Relaxed structures from a DFT study of these cases:
- tetrakis(dimethylamido)hafnium adsorbed on a full inhibitor layer of (dimethylamino)trimethylsilane (bound by SiMe3(NMe2) + H* → SiC3H9* + C2H7N; 2.5 per nm²) on amorphous Si2N2O with 1.7 NH2, 3.4 OH and 3.4 NH per nm²
- the reaction N-H* + Hf(NMe2)4 → N-Hf(NMe2)3* + HNMe2 (Hf(NMe2)4 = tetrakis(dimethylamido)hafnium) at a full inhibitor layer of (dimethylamino)trimethylsilane (bound by SiMe3(NMe2) + H* → SiC3H9* + C2H7N; 2.5 per nm²) on amorphous Si2N2O with 1.7 NH2, 3.4 OH and 3.4 NH per nm²
- the reaction O-[C3H9Si]* + Hf(NMe2)4 → O-Hf(NMe2)3* + [C3H9Si]NMe2 (Hf(NMe2)4 = tetrakis(dimethylamido)hafnium) at a full inhibitor layer of (dimethylamino)trimethylsilane (bound by SiMe3(NMe2) + H* → SiC3H9* + C2H7N; 2.5 per nm²) on amorphous Si2N2O with 1.7 NH2, 3.4 OH and 3.4 NH per nm²
- the reaction O-H* + Hf(NMe2)4 → O-Hf(NMe2)3* + HNMe2 (Hf(NMe2)4 = tetrakis(dimethylamido)hafnium) at a full inhibitor layer of (dimethylamino)trimethylsilane (bound by SiMe3(NMe2) + H* → SiC3H9* + C2H7N; 2.5 per nm²) on amorphous Si2N2O with 1.7 NH2, 3.4 OH and 3.4 NH per nm²
- tetrakis(dimethylamido)hafnium adsorbed on a full inhibitor layer of (dimethylamino)trimethylsilane (bound by SiMe3(NMe2) + H* → SiC3H9* + C2H7N; 2.5 per nm²), less one molecule per cell, on amorphous Si2N2O with 1.7 NH2, 3.4 OH and 3.4 NH per nm²
- the reaction O-H* + Hf(NMe2)4 → O-Hf(NMe2)3* + HNMe2 (Hf(NMe2)4 = tetrakis(dimethylamido)hafnium) at a full inhibitor layer of (dimethylamino)trimethylsilane (bound by SiMe3(NMe2) + H* → SiC3H9* + C2H7N; 2.5 per nm²), less one molecule per cell, on amorphous Si2N2O with 1.7 NH2, 3.4 OH and 3.4 NH per nm²
- the reaction N-H* + Hf(NMe2)4 → N-Hf(NMe2)3* + HNMe2 (Hf(NMe2)4 = tetrakis(dimethylamido)hafnium) at a full inhibitor layer of (dimethylamino)trimethylsilane (bound by SiMe3(NMe2) + H* → SiC3H9* + C2H7N; 2.5 per nm²), less one molecule per cell, on amorphous Si2N2O with 1.7 NH2, 3.4 OH and 3.4 NH per nm²
- the reaction O-[C3H9Si]* + Hf(NMe2)4 → O-Hf(NMe2)3* + [C3H9Si]NMe2 (Hf(NMe2)4 = tetrakis(dimethylamido)hafnium) at a full inhibitor layer of (dimethylamino)trimethylsilane (bound by SiMe3(NMe2) + H* → SiC3H9* + C2H7N; 2.5 per nm²), less one molecule per cell, on amorphous Si2N2O with 1.7 NH2, 3.4 OH and 3.4 NH per nm²

They can include metastable forms and reference structures, such as a clean host or a free molecule. Learned potentials proposed many of the starting structures, and made any amorphous part.

A slab (C12H57HfN41O18Si37), relaxed in r2SCAN+rVV10 with the first 43 atoms held:
166
Lattice="10.922 0 0 0.0679 10.7905 0 0 0 32.5" pbc="T T F"
H 0.708 9.594 6
H 10.115 7.177 6.79
N 0.896 10.101 6.853
H 7.609 5.787 6.981
H 4.85 7.588 7.139
H 3.106 3.447 7.18
H 0.412 4.178 7.151
H 6.426 8.573 7.28
H 3.903 5.499 7.486
H 7.761 3.693 7.649
O 9.733 1.228 7.785
H 4.053 0.94 7.923
N 7.094 8.241 7.956
Si 10.594 10.637 7.956
N 2.712 3.195 8.079
Si 4.576 6.609 8.206
Si 7.427 6.565 8.23
Si 10.137 7.73 8.165
N 9.49 9.339 8.226
N 7.232 0.273 8.261
Si 1.631 9.395 8.302
H 3.095 9.39 8.338
N 7.762 3.069 8.437
Si 1.142 3.917 8.402
H 6.286 0.528 8.525
Si 8.35 1.501 8.583
N 0.922 7.84 8.628
Si 3.59 1.934 8.909
Si 7.85 9.495 8.861
N 6.018 6.035 9.082
N 8.939 6.819 9.06
N 0.775 10.541 9.269
N 3.588 7.161 9.469
O 0.424 2.97 9.571
N 1.164 5.246 9.554
Si 1.85 6.815 9.665
O 4.874 2.335 9.835
O 2.588 1.441 10.069
Si 8.107 3.356 10.133
N 8.503 1.684 10.305
N 9.365 4.446 10.44
Si 9.002 6.091 10.548
Si 0.161 4.258 10.594
Si 1.459 0.442 10.604
N 7.648 9.653 10.618
Si 6.168 5.472 10.736
N 6.686 3.83 10.954
Si 3.841 7.18 11.176
Si 7.761 0.534 11.25
Si 5.56 2.57 11.296
O 10.35 6.61 11.267
N 2.108 7.261 11.344
O 2.464 10.042 11.257
N 7.524 6.319 11.406
O 4.8 5.898 11.506
N 0.443 1.04 11.89
N 6.259 1.099 11.963
O 4.411 8.399 12.09
Si 1.817 8.792 12.051
N 0.149 9.119 12.07
O 4.593 3.381 12.306
N 0.449 4.014 12.314
Si 7.968 9.211 12.337
Si 10.446 7.641 12.525
N 8.802 10.734 12.527
Si 10.466 10.619 12.683
Si 0.866 2.413 12.863
N 8.86 7.927 12.965
Si 8.025 6.443 13.05
N 2.48 2.22 13.336
Si 5.957 0.165 13.46
N 6.674 9.317 13.48
Si 3.71 3.355 13.64
Si 4.01 8.955 13.618
N 9.009 5.148 13.694
Si 10.757 5.069 13.677
N 0.382 6.734 13.675
N 2.328 8.678 13.695
N 4.349 10.651 13.773
O 3.197 4.775 14.221
O 10.932 2.152 14.258
O 10.702 10.48 14.319
Si 3.281 1.105 14.409
N 6.994 6.495 14.399
O 6.68 1.011 14.658
O 6.71 3.766 14.693
Si 1.384 7.671 14.735
Si 6.449 8.107 14.816
N 4.419 2.374 14.867
Si 7.768 4.989 14.937
N 4.752 8.095 14.863
N 0.573 4.563 15.149
Si 0.347 0.883 15.22
H 4.221 7.308 15.227
Si 6.077 2.38 15.294
H 10.809 9.119 15.444
N 2.034 0.605 15.465
H 0.273 3.668 15.505
Si 2.189 4.996 15.513
N 2.323 6.676 15.77
O 0.508 8.493 15.852
H 2.269 10.563 16.021
H 5.198 5.179 16.271
O 7.021 8.565 16.275
N 8.375 4.845 16.505
O 10.511 1.05 16.622
H 9.312 5.176 16.682
H 2.139 6.951 16.728
H 3.849 9.096 16.769
N 6.541 2.283 16.931
O 2.623 4.193 16.857
H 8.178 3.969 16.975
H 4.796 6.609 17.213
H 6.784 1.364 17.268
C 5.052 5.549 17.29
H 6.1 2.827 17.652
H 6.002 5.464 17.819
C 3.571 9.203 17.821
H 2.255 1.359 18.034
H 2.617 8.676 17.977
H 3.369 10.265 18.036
Si 3.624 4.661 18.092
H 9.279 7.311 18.155
Hf 6.595 8.524 18.233
H 0.445 9.395 18.156
Si 10.734 0.986 18.259
H 4.303 2.299 18.537
H 9.665 9.624 18.534
C 1.471 1.671 18.722
H 8.453 1.859 18.684
H 1.441 2.761 18.693
H 9.667 3.138 18.678
N 4.619 8.697 18.677
C 10.67 9.992 18.747
H 5.481 0.484 18.81
H 2.323 6.691 18.842
H 9.108 5.71 18.883
C 9.46 2.115 19.006
C 8.908 6.778 19.037
C 4.218 3.217 19.115
N 7.492 7.018 19.239
C 2.633 5.732 19.258
H 5.198 3.452 19.543
N 7.164 10.085 19.456
C 6.222 0.441 19.611
H 6.769 1.393 19.615
H 1.732 5.193 19.566
H 1.75 1.362 19.733
H 10.879 9.831 19.807
H 3.541 3.018 19.946
H 9.505 7.107 19.902
H 9.494 2.107 20.098
H 7.113 5.119 20.068
C 4.248 8.819 20.076
H 3.211 5.941 20.162
C 6.952 6.187 20.288
H 3.416 8.15 20.332
H 3.926 9.841 20.316
H 5.876 6.343 20.396
H 5.674 0.401 20.565
H 8.628 9.068 20.578
C 7.998 9.954 20.634
H 5.089 8.573 20.733
H 8.585 0.035 20.774
H 7.425 6.39 21.261
H 7.379 9.872 21.544

A slab (C6H40N38O18Si37), relaxed in r2SCAN+rVV10 with the first 43 atoms held:
139
Lattice="10.922 0 0 0.0679 10.7905 0 0 0 27.5" pbc="T T F"
H 0.708 9.594 6
H 10.115 7.177 6.79
N 0.896 10.101 6.853
H 7.609 5.787 6.981
H 4.85 7.588 7.139
H 3.106 3.447 7.18
H 0.412 4.178 7.151
H 6.426 8.573 7.28
H 3.903 5.499 7.486
H 7.761 3.693 7.649
O 9.733 1.228 7.785
H 4.053 0.94 7.923
N 7.094 8.241 7.956
Si 10.594 10.637 7.956
N 2.712 3.195 8.079
Si 4.576 6.609 8.206
Si 7.427 6.565 8.23
Si 10.137 7.73 8.165
N 9.49 9.339 8.226
N 7.232 0.273 8.261
Si 1.631 9.395 8.302
H 3.095 9.39 8.338
N 7.762 3.069 8.437
Si 1.142 3.917 8.402
H 6.286 0.528 8.525
Si 8.35 1.501 8.583
N 0.922 7.84 8.628
Si 3.59 1.934 8.909
Si 7.85 9.495 8.861
N 6.018 6.035 9.082
N 8.939 6.819 9.06
N 0.775 10.541 9.269
N 3.588 7.161 9.469
O 0.424 2.97 9.571
N 1.164 5.246 9.554
Si 1.85 6.815 9.665
O 4.874 2.335 9.835
O 2.588 1.441 10.069
Si 8.107 3.356 10.133
N 8.503 1.684 10.305
N 9.365 4.446 10.44
Si 9.002 6.091 10.548
Si 0.161 4.258 10.594
Si 1.461 0.439 10.608
N 7.65 9.66 10.608
Si 6.164 5.467 10.729
N 6.686 3.83 10.954
Si 3.833 7.17 11.185
Si 7.764 0.54 11.256
Si 5.556 2.577 11.298
O 10.341 6.604 11.283
N 2.103 7.251 11.347
O 2.456 10.031 11.261
N 7.522 6.312 11.392
O 4.795 5.887 11.496
N 0.446 1.041 11.894
N 6.266 1.117 11.974
O 4.389 8.364 12.137
Si 1.811 8.78 12.06
N 0.14 9.107 12.061
O 4.591 3.386 12.308
N 0.428 4.012 12.322
Si 7.964 9.205 12.308
Si 10.429 7.64 12.54
N 8.801 10.724 12.529
Si 10.47 10.612 12.673
Si 0.854 2.415 12.881
Si 8.011 6.413 13.035
N 8.833 7.915 12.966
N 2.471 2.238 13.35
Si 5.925 0.166 13.441
N 6.631 9.319 13.392
Si 3.712 3.365 13.647
N 8.988 5.146 13.734
Si 10.744 5.07 13.695
N 0.365 6.739 13.693
N 2.313 8.673 13.713
Si 3.991 8.962 13.655
N 4.317 10.663 13.739
O 3.217 4.79 14.231
O 10.928 2.132 14.281
N 6.899 6.453 14.319
O 10.729 10.453 14.297
Si 3.274 1.117 14.41
O 6.633 0.936 14.714
Si 6.459 8.101 14.697
O 6.82 3.685 14.832
Si 1.367 7.675 14.761
N 4.433 2.37 14.854
N 4.784 8.193 14.947
Si 7.723 5.035 14.977
N 0.593 4.563 15.14
Si 0.353 0.847 15.225
Si 6.072 2.331 15.362
H 4.264 7.438 15.387
N 2.043 0.621 15.491
H 0.295 3.685 15.534
Si 2.202 5.015 15.516
H 10.761 9.084 15.482
N 2.329 6.695 15.793
O 0.486 8.485 15.884
O 7.399 8.532 15.972
H 7.54 9.481 16.051
H 2.305 10.622 16.098
O 10.475 0.916 16.607
N 8.18 5.177 16.598
O 2.61 4.197 16.847
H 2.107 6.943 16.752
H 8.733 5.976 16.876
N 6.42 2.23 17.033
H 8.446 4.343 17.102
H 5.465 5.06 17.102
H 6.132 1.395 17.522
H 6.225 3.039 17.605
H 4.706 6.486 17.775
C 4.925 5.433 17.975
Si 10.499 0.698 18.243
H 9.051 9.537 18.215
H 1.207 9.594 18.179
H 8.087 0.269 18.344
H 3.956 2.1 18.327
Si 3.351 4.486 18.293
H 2.02 0.313 18.487
H 0.337 3.017 18.537
C 1.18 10.545 18.72
C 9.043 10.523 18.687
H 9.519 2.89 18.825
H 5.617 5.407 18.82
C 10.481 2.402 18.998
H 2.083 6.522 19.008
C 3.629 2.82 19.08
C 2.231 5.507 19.386
H 2.702 2.446 19.521
H 1.248 5.045 19.501
H 1.189 10.324 19.791
H 8.956 10.379 19.766
H 4.38 2.859 19.873
H 10.657 2.384 20.076
H 2.669 5.6 20.384

A slab (C14H64HfN42O18Si37), relaxed in r2SCAN+rVV10 with the first 43 atoms held:
176
Lattice="10.922 0 0 0.0679 10.7905 0 0 0 32.5" pbc="T T F"
H 0.708 9.594 6
H 10.115 7.177 6.79
N 0.896 10.101 6.853
H 7.609 5.787 6.981
H 4.85 7.588 7.139
H 3.106 3.447 7.18
H 0.412 4.178 7.151
H 6.426 8.573 7.28
H 3.903 5.499 7.486
H 7.761 3.693 7.649
O 9.733 1.228 7.785
H 4.053 0.94 7.923
N 7.094 8.241 7.956
Si 10.594 10.637 7.956
N 2.712 3.195 8.079
Si 4.576 6.609 8.206
Si 7.427 6.565 8.23
Si 10.137 7.73 8.165
N 9.49 9.339 8.226
N 7.232 0.273 8.261
Si 1.631 9.395 8.302
H 3.095 9.39 8.338
N 7.762 3.069 8.437
Si 1.142 3.917 8.402
H 6.286 0.528 8.525
Si 8.35 1.501 8.583
N 0.922 7.84 8.628
Si 3.59 1.934 8.909
Si 7.85 9.495 8.861
N 6.018 6.035 9.082
N 8.939 6.819 9.06
N 0.775 10.541 9.269
N 3.588 7.161 9.469
O 0.424 2.97 9.571
N 1.164 5.246 9.554
Si 1.85 6.815 9.665
O 4.874 2.335 9.835
O 2.588 1.441 10.069
Si 8.107 3.356 10.133
N 8.503 1.684 10.305
N 9.365 4.446 10.44
Si 9.002 6.091 10.548
Si 0.161 4.258 10.594
Si 1.463 0.435 10.612
N 7.653 9.656 10.604
Si 6.164 5.462 10.727
N 6.685 3.827 10.951
Si 3.835 7.163 11.186
Si 7.766 0.537 11.251
Si 5.555 2.579 11.297
O 10.341 6.613 11.278
N 2.105 7.25 11.348
O 2.454 10.024 11.271
N 7.523 6.304 11.385
O 4.791 5.876 11.49
N 0.451 1.034 11.905
N 6.261 1.11 11.95
Si 1.818 8.771 12.076
N 0.148 9.104 12.115
O 4.401 8.342 12.155
O 4.596 3.391 12.317
N 0.406 4.012 12.326
Si 7.972 9.195 12.296
N 8.806 10.716 12.523
Si 10.424 7.628 12.554
Si 10.47 10.616 12.697
Si 0.859 2.421 12.878
Si 7.987 6.391 13.036
N 8.822 7.898 12.965
N 2.479 2.234 13.339
Si 5.929 0.167 13.417
N 6.638 9.324 13.379
Si 3.717 3.359 13.659
Si 10.69 5.062 13.709
N 0.368 6.713 13.687
N 2.335 8.642 13.727
Si 4.008 8.954 13.669
N 4.326 10.656 13.727
N 8.947 5.17 13.812
N 6.805 6.458 14.24
O 0.015 2.144 14.276
O 3.18 4.751 14.286
O 10.692 10.489 14.342
Si 3.289 1.111 14.396
O 6.667 0.95 14.654
Si 6.48 8.098 14.66
O 6.804 3.715 14.829
Si 1.379 7.633 14.753
N 4.447 2.359 14.854
N 4.816 8.236 14.992
N 0.522 4.555 15.15
Si 7.627 5.129 15.077
Si 0.371 0.887 15.24
Si 6.105 2.329 15.332
H 10.869 9.17 15.341
H 4.333 7.443 15.407
N 2.057 0.612 15.468
Si 2.13 4.959 15.547
H 0.192 3.701 15.569
N 2.297 6.643 15.815
O 0.462 8.487 15.816
H 7.905 9.362 15.788
O 7.575 8.459 15.863
H 2.325 10.625 16.085
H 5.163 4.576 16.527
O 10.55 1.019 16.654
N 7.867 5.446 16.707
H 2.174 6.937 16.777
O 2.385 4.085 16.888
N 6.491 2.133 16.979
H 10.014 7.043 16.98
H 7.855 4.525 17.145
H 5.139 9.602 17.162
H 4.69 6.071 17.294
H 6.37 1.214 17.38
C 4.889 5.016 17.485
H 6.189 2.832 17.636
H 9.947 4.804 17.591
H 6.83 9.893 17.591
H 1.489 9.707 17.837
H 3.935 1.744 17.959
H 0.617 5.46 17.989
N 9.957 6.869 17.986
C 5.889 9.49 17.96
Si 3.42 4.158 18.176
H 5.751 4.967 18.151
C 10.476 5.509 18.222
H 0.941 7.735 18.242
Si 10.805 0.83 18.279
H 2.287 0.34 18.418
H 0.872 3.074 18.446
N 6.027 8.11 18.38
Hf 7.673 6.854 18.481
H 10.499 8.832 18.475
H 8.901 10.069 18.548
C 1.451 10.536 18.543
H 8.216 3.598 18.636
C 10.851 7.824 18.643
H 3.935 7.871 18.583
H 8.445 0.982 18.79
C 3.787 2.438 18.788
H 5.566 10.124 18.804
C 9.201 0.212 18.974
C 0.221 2.469 19.075
H 10.221 3.02 19.246
C 4.864 7.764 19.172
H 10.342 5.254 19.273
H 2.978 2.07 19.42
H 4.694 2.436 19.399
H 2.44 6.138 19.385
H 4.904 6.735 19.524
H 6.823 3.155 19.628
C 7.7 3.822 19.569
C 2.684 5.1 19.616
H 1.469 10.117 19.553
N 7.336 5.212 19.702
H 10.879 7.63 19.71
H 0.707 2.328 20.044
H 1.788 4.616 20.007
H 9.273 0.063 20.053
H 4.757 8.419 20.052
H 6.963 9.532 20.226
N 8.223 7.839 20.272
H 8.362 3.511 20.394
H 3.422 5.117 20.425
H 5.679 4.79 20.946
H 9.547 6.311 20.894
C 7.542 8.936 20.926
C 6.628 5.354 20.961
H 6.401 6.396 21.179
C 9.102 7.241 21.255
H 8.251 9.612 21.43
H 9.918 7.918 21.56
H 6.86 8.576 21.719
H 7.215 4.949 21.798
H 8.554 6.995 22.179

A slab (C12H57HfN41O18Si37), relaxed in r2SCAN+rVV10 with the first 43 atoms held:
166
Lattice="10.922 0 0 0.0679 10.7905 0 0 0 32.5" pbc="T T F"
H 0.708 9.594 6
H 10.115 7.177 6.79
N 0.896 10.101 6.853
H 7.609 5.787 6.981
H 4.85 7.588 7.139
H 3.106 3.447 7.18
H 0.412 4.178 7.151
H 6.426 8.573 7.28
H 3.903 5.499 7.486
H 7.761 3.693 7.649
O 9.733 1.228 7.785
H 4.053 0.94 7.923
N 7.094 8.241 7.956
Si 10.594 10.637 7.956
N 2.712 3.195 8.079
Si 4.576 6.609 8.206
Si 7.427 6.565 8.23
Si 10.137 7.73 8.165
N 9.49 9.339 8.226
N 7.232 0.273 8.261
Si 1.631 9.395 8.302
H 3.095 9.39 8.338
N 7.762 3.069 8.437
Si 1.142 3.917 8.402
H 6.286 0.528 8.525
Si 8.35 1.501 8.583
N 0.922 7.84 8.628
Si 3.59 1.934 8.909
Si 7.85 9.495 8.861
N 6.018 6.035 9.082
N 8.939 6.819 9.06
N 0.775 10.541 9.269
N 3.588 7.161 9.469
O 0.424 2.97 9.571
N 1.164 5.246 9.554
Si 1.85 6.815 9.665
O 4.874 2.335 9.835
O 2.588 1.441 10.069
Si 8.107 3.356 10.133
N 8.503 1.684 10.305
N 9.365 4.446 10.44
Si 9.002 6.091 10.548
Si 0.161 4.258 10.594
Si 1.46 0.44 10.61
N 7.645 9.657 10.61
Si 6.16 5.462 10.725
N 6.685 3.827 10.954
Si 3.835 7.173 11.186
Si 7.762 0.539 11.255
Si 5.553 2.577 11.299
O 10.336 6.611 11.289
N 2.104 7.255 11.347
O 2.451 10.029 11.267
N 7.52 6.309 11.378
O 4.793 5.886 11.493
N 0.448 1.042 11.899
N 6.261 1.112 11.969
O 4.402 8.358 12.15
Si 1.805 8.778 12.066
N 0.135 9.109 12.088
O 4.591 3.392 12.31
N 0.424 4.019 12.323
Si 7.967 9.201 12.308
N 8.798 10.721 12.529
Si 10.418 7.639 12.554
Si 10.467 10.621 12.687
Si 0.858 2.423 12.88
Si 7.993 6.389 13.022
N 8.815 7.9 12.973
Si 5.927 0.175 13.445
N 2.475 2.244 13.352
N 6.644 9.322 13.417
Si 3.714 3.372 13.652
N 8.97 5.148 13.75
Si 10.721 5.076 13.697
N 0.361 6.74 13.699
N 2.32 8.667 13.714
Si 3.99 8.97 13.661
N 4.32 10.668 13.747
O 3.192 4.787 14.242
O 10.93 2.15 14.275
N 6.825 6.424 14.251
O 10.706 10.484 14.317
Si 3.278 1.127 14.418
Si 6.44 8.059 14.647
O 6.651 0.951 14.694
Si 1.369 7.675 14.765
N 4.447 2.38 14.854
O 6.845 3.707 14.873
Si 7.715 5.092 15.026
N 4.787 8.213 14.971
N 0.549 4.573 15.148
Si 0.347 0.878 15.238
Si 6.095 2.339 15.364
H 4.261 7.452 15.398
H 10.821 9.154 15.441
N 2.04 0.632 15.492
H 0.265 3.683 15.526
Si 2.161 5.008 15.519
N 2.312 6.686 15.806
O 0.508 8.527 15.862
O 7.458 8.357 15.958
H 7.704 9.287 16.045
H 2.291 10.626 16.094
H 5.28 4.788 16.522
O 10.469 0.976 16.618
N 8.168 5.51 16.591
O 2.502 4.151 16.843
H 2.093 6.939 16.765
H 8.911 4.91 16.948
N 6.434 2.174 17.021
H 4.701 6.253 17.312
H 10.567 6.611 17.414
H 5.252 9.783 17.424
H 6.15 1.321 17.48
C 4.976 5.208 17.481
H 6.265 2.959 17.628
H 6.977 10.082 17.731
H 3.903 1.876 18.022
Hf 7.772 7.038 18.026
H 0.842 3.334 18.083
Si 3.498 4.311 18.151
H 5.823 5.197 18.167
C 6.061 9.682 18.17
Si 10.62 1.14 18.261
H 2.057 0.392 18.394
H 10.036 3.521 18.382
C 10.652 7.039 18.416
H 0.651 7.64 18.423
H 0.995 9.82 18.426
H 8.219 1.297 18.601
C 10.92 2.933 18.641
H 7.809 3.865 18.607
N 6.227 8.314 18.618
N 9.493 7.854 18.747
C 1.105 0.042 18.798
C 3.783 2.6 18.83
H 4.129 8.061 18.77
H 8.829 10.405 18.752
C 9 0.647 19.003
H 5.813 10.342 19.018
H 10.785 6.222 19.144
H 2.506 6.354 19.209
H 2.918 2.305 19.429
C 5.049 7.939 19.37
H 4.661 2.547 19.478
C 2.702 5.321 19.501
C 7.594 4.261 19.598
N 7.541 5.704 19.585
H 0.181 3.083 19.709
H 5.1 6.901 19.693
H 1.762 4.877 19.83
H 6.641 3.82 19.943
H 1.273 10.783 19.885
H 9.008 0.741 20.091
C 9.638 8.38 20.091
H 10.481 9.08 20.159
H 8.369 3.89 20.285
H 4.922 8.568 20.265
H 3.372 5.354 20.366
H 8.738 8.912 20.402
H 9.826 7.573 20.815
C 7.307 6.181 20.937
H 7.235 7.268 20.968
H 6.366 5.775 21.344
H 8.109 5.87 21.622

A slab (C6H40N38O18Si37), relaxed in r2SCAN+rVV10 with the first 43 atoms held:
139
Lattice="10.922 0 0 0.0679 10.7905 0 0 0 27.5" pbc="T T F"
H 0.708 9.594 6
H 10.115 7.177 6.79
N 0.896 10.101 6.853
H 7.609 5.787 6.981
H 4.85 7.588 7.139
H 3.106 3.447 7.18
H 0.412 4.178 7.151
H 6.426 8.573 7.28
H 3.903 5.499 7.486
H 7.761 3.693 7.649
O 9.733 1.228 7.785
H 4.053 0.94 7.923
N 7.094 8.241 7.956
Si 10.594 10.637 7.956
N 2.712 3.195 8.079
Si 4.576 6.609 8.206
Si 7.427 6.565 8.23
Si 10.137 7.73 8.165
N 9.49 9.339 8.226
N 7.232 0.273 8.261
Si 1.631 9.395 8.302
H 3.095 9.39 8.338
N 7.762 3.069 8.437
Si 1.142 3.917 8.402
H 6.286 0.528 8.525
Si 8.35 1.501 8.583
N 0.922 7.84 8.628
Si 3.59 1.934 8.909
Si 7.85 9.495 8.861
N 6.018 6.035 9.082
N 8.939 6.819 9.06
N 0.775 10.541 9.269
N 3.588 7.161 9.469
O 0.424 2.97 9.571
N 1.164 5.246 9.554
Si 1.85 6.815 9.665
O 4.874 2.335 9.835
O 2.588 1.441 10.069
Si 8.107 3.356 10.133
N 8.503 1.684 10.305
N 9.365 4.446 10.44
Si 9.002 6.091 10.548
Si 0.161 4.258 10.594
Si 1.461 0.439 10.608
N 7.651 9.657 10.606
Si 6.164 5.465 10.73
N 6.684 3.828 10.954
Si 3.833 7.167 11.185
Si 7.762 0.537 11.251
Si 5.556 2.574 11.298
O 10.341 6.6 11.287
N 2.103 7.25 11.347
O 2.457 10.03 11.26
N 7.524 6.308 11.395
O 4.793 5.882 11.496
N 0.445 1.042 11.891
N 6.261 1.108 11.958
O 4.39 8.361 12.136
Si 1.81 8.779 12.057
N 0.138 9.105 12.053
O 4.603 3.371 12.33
N 0.429 4.014 12.324
Si 7.962 9.206 12.309
Si 10.428 7.64 12.54
N 8.8 10.725 12.526
Si 10.469 10.611 12.667
Si 0.85 2.414 12.883
Si 8.007 6.415 13.039
N 8.831 7.914 12.968
Si 5.921 0.17 13.432
N 2.467 2.234 13.354
N 6.629 9.323 13.392
Si 3.709 3.357 13.661
Si 10.754 5.071 13.699
N 0.367 6.742 13.694
N 2.311 8.676 13.711
Si 3.99 8.963 13.652
N 4.314 10.665 13.74
N 8.996 5.155 13.754
O 3.219 4.788 14.232
O 10.921 2.131 14.28
N 6.887 6.448 14.312
O 10.733 10.447 14.287
Si 3.262 1.109 14.418
O 6.627 0.972 14.681
Si 6.455 8.098 14.694
O 6.795 3.706 14.843
Si 1.37 7.678 14.761
N 4.408 2.364 14.885
N 4.78 8.194 14.945
Si 7.737 5.029 14.978
N 0.601 4.567 15.145
Si 0.341 0.843 15.22
Si 6.048 2.347 15.365
H 4.258 7.435 15.377
N 2.029 0.616 15.498
Si 2.211 5.019 15.522
H 10.756 9.076 15.496
H 0.269 3.72 15.578
N 2.338 6.7 15.789
O 0.491 8.483 15.89
O 7.389 8.534 15.971
H 7.516 9.485 16.057
H 2.284 10.611 16.099
O 10.445 0.898 16.593
N 8.357 5.085 16.561
H 9.075 5.78 16.724
H 2.129 6.952 16.75
O 2.627 4.211 16.855
N 6.31 2.333 17.053
H 5.499 4.867 17.144
H 7.694 5.096 17.324
H 7.236 2.607 17.353
H 5.994 1.543 17.597
H 4.828 6.423 17.673
C 4.988 5.381 17.96
Si 10.447 0.788 18.238
H 8.014 0.378 18.282
Si 3.379 4.502 18.297
H 1.091 9.633 18.321
H 8.979 9.65 18.319
H 3.84 2.096 18.372
H 1.948 0.343 18.519
H 0.442 3.045 18.495
H 9.609 3.102 18.521
C 8.958 10.673 18.706
H 5.644 5.368 18.835
C 1.091 10.62 18.791
C 10.475 2.537 18.877
H 2.186 6.604 18.964
C 3.589 2.847 19.123
C 2.284 5.588 19.355
H 1.28 5.167 19.451
H 2.666 2.537 19.617
H 8.825 10.619 19.789
H 4.384 2.86 19.872
H 1.096 10.478 19.875
H 10.496 2.589 19.968
H 2.703 5.676 20.361
